GaN(10-10) (clean surface), Ga atom (in CH3Ga; bonded to C, and to 2 N and Ga of the surface) of reacted GaMe3 (split into CH3Ga (on Ga and N) and 2 × CH3 (on Ga)), at a coverage of 1.01/nm² | r2SCAN ΔSCF on r2SCAN+rVV10 geometries (remark: its lab check passed, but had no case like this; its calibration, in a metal, may not carry over; other products may be lower) | Ga 2p3/2 BE (vs. E_vac of the adsorbate-free surface, one-point calibration to experiment): 1123.12 eV